Calculated properties

At the r2SCAN level, orthorhombic HfO2 (hafnium dioxide) (space group P2_12_12) shows a Hf 5d orbital occupancy per atom of 1.7, a Hf 5d-band center vs. VBM (occupied states) of -3.46 eV, an O 2p orbital occupancy per atom of 4.9 and an O 2p-band center vs. VBM (occupied states) of -2.43 eV.

At the r²SCAN+U level, hexagonal CePO4 (cerium orthophosphate) (space group P6_222) shows a Ce 5d orbital occupancy per atom of 1.0, a Ce 5d-band center vs. VBM (occupied states) of -5.59 eV, a Ce 4f orbital occupancy per atom of 1.2, a Ce 4f-band center vs. VBM (occupied states) of -0.27 eV, a P 3p orbital occupancy per atom of 1.0 and a P 3p-band center vs. VBM (occupied states) of -7.24 eV.

According to r2SCAN, orthorhombic EuIr2Pa (space group Pmmn) has a Eu 5d orbital occupancy per atom of 1.6, an occupied Eu 5d band centre relative to E_F of -2.52 eV, a Eu 4f orbital occupancy per atom of 6.8, an occupied Eu 4f band centre relative to E_F of -0.33 eV, a Pa 6d orbital occupancy per atom of 3.0 and an occupied Pa 6d band centre relative to E_F of -3.29 eV.

At the r2SCAN level, Eu2MgSi2O7 (space group P-421m) shows a Eu 5d orbital occupancy per atom of 0.8, a Eu 5d-band center vs. VBM (occupied states) of -6.81 eV, a Eu 4f orbital occupancy per atom of 7.0, a Eu 4f-band center vs. VBM (occupied states) of -0.08 eV, a Si 3p orbital occupancy per atom of 0.8 and a Si 3p-band center vs. VBM (occupied states) of -8.20 eV.

At the r2SCAN level, IrIn3Sn (space group C2/m) shows an Ir 5d orbital occupancy per atom of 8.2, an occupied Ir 5d band centre relative to E_F of -2.69 eV, an In 5s orbital occupancy per atom of 1.2, an occupied In 5s band centre relative to E_F of -5.10 eV, an In 5p orbital occupancy per atom of 1.8 and an occupied In 5p band centre relative to E_F of -3.56 eV.

According to r²SCAN+U, monoclinic Fe2Li3O6 (space group C2/m) has a Fe 3d orbital occupancy per atom of 5.6, an occupied Fe 3d band centre relative to E_F of -6.23 eV, an O 2p orbital occupancy per atom of 5.0 and an occupied O 2p band centre relative to E_F of -3.36 eV.

According to r2SCAN, monoclinic AsP2S3Y6 (space group C2/m) has an Y 4d orbital occupancy per atom of 2.0, an As 4s orbital occupancy per atom of 1.5, an occupied As 4s band centre relative to E_F of -11.46 eV, an As 4p orbital occupancy per atom of 3.9, an occupied As 4p band centre relative to E_F of -3.26 eV and a P 3p orbital occupancy per atom of 4.0.

According to r2SCAN, monoclinic ordered Ta0.5Nb0.5CoSn (space group Pm) has a Sn 5s orbital occupancy per atom of 1.3, a Sn 5s-band center vs. VBM (occupied states) of -7.72 eV, a Sn 5p orbital occupancy per atom of 3.0 and a Sn 5p-band center vs. VBM (occupied states) of -2.67 eV.

At the r2SCAN level, tetragonal MgMn4Ti5 (space group P4/mmm) shows a Ti 3d orbital occupancy per atom of 3.0, an occupied Ti 3d band centre relative to E_F of -1.76 eV, a Mn 3d orbital occupancy per atom of 6.0 and an occupied Mn 3d band centre relative to E_F of -1.77 eV.

According to r2SCAN, monoclinic ordered Ta0.6875Nb0.3125 (space group Pm) has a Ta 5d orbital occupancy per atom of 4.0, an occupied Ta 5d band centre relative to E_F of -1.70 eV, a Nb 4d orbital occupancy per atom of 4.3 and an occupied Nb 4d band centre relative to E_F of -1.68 eV.

According to r²SCAN+rVV10, rhombohedral Ca2CuNi (space group R3m) has a Ni 3d orbital occupancy per atom of 9.1, an occupied Ni 3d band centre relative to E_F of -1.48 eV, a Cu 3d orbital occupancy per atom of 9.8 and an occupied Cu 3d band centre relative to E_F of -3.29 eV.

At the r²SCAN+rVV10 level, monoclinic C5H5BrCuIN2 (space group P2_1/c) shows a Cu 3d orbital occupancy per atom of 9.8, a Cu 3d-band center vs. VBM (occupied states) of -1.31 eV, a C 2p orbital occupancy per atom of 2.4, a C 2p-band center vs. VBM (occupied states) of -6.11 eV, a N 2p orbital occupancy per atom of 3.5 and a N 2p-band center vs. VBM (occupied states) of -6.10 eV.